We ran r²SCAN on Ga7Ni3 (space group Im-3m, #229) and found that its modulus of elasticity in shear is 63.3 GPa, its E-modulus is 161 GPa, its Poisson's ratio is 0.27, its theoretical density is 7.54 g/cm^3, its hydrostatic bulk modulus is 118 GPa and its Ranganathan–Ostoja-Starzewski anisotropy index is 0.30.